We ran HSE06 hybrid DFT on monoclinic As3Ga5NP (Cm) (pressurized to 4 GPa) and found that its volume is 18.8 Å³/atom.